DFT results

Q: What does r2SCAN give for KBaScSiO5 (P63/mmc)?
A: The formation energy is -3.15 eV per atom.